First-principles data

RPBE run on interstitial F at the tetragonal WSi₂(110)/Si-terminated 3C-SiC(111) coincidence interface, 1 solute per 0.71 nm², 4:9 surface unit cell match, twist angle 0.2°, SiC strain -1.7% and -2.5% (remark: not checked against measurements; an idealized interface, with no sites tried inside the SiC) finished: interstitial segregation energy from bulk WSi₂ at the lowest-energy segregation site (negative if exothermic) = -4.38 eV
RPBE run on interstitially dissolved B at the (103)[010] symmetric tilt boundary in C11b WSi₂, one segregated atom for every 1.00 nm² of boundary (remark: not checked against measurements) finished: interstitial segregation energy from bulk WSi₂ at the lowest-energy segregation site (negative if exothermic) = -1.88 eV
r²SCAN run on interstitial F at the coincidence interface of tetragonal WSi2(110) with Ta-terminated WC-type TaN(0001), most stable interstitial site, one solute atom per 0.71 nm², matched at 4:9 surface cells, rotated by 0.2°, TaN strained by 3.1% and 2.3% (remark: not checked against measurements; an idealized interface, with no sites tried inside the TaN) finished: ΔE for moving the solute from an interstitial site in bulk WSi₂ to the segregation site (negative = downhill) = -4.55 eV
r²SCAN run on C interstitial at the coincidence-site-lattice interface between tetragonal WSi₂(110) and N-terminated TiN(111), 1 solute per 0.71 nm², 4:9 surface unit cell match, twist angle 0.2°, TiN strain 1.2% and 0.4% (remark: not checked against measurements; an idealized interface, with no sites tried inside the TiN) finished: interstitial segregation energy from bulk WSi₂ at the lowest-energy segregation site (negative if exothermic) = -4.00 eV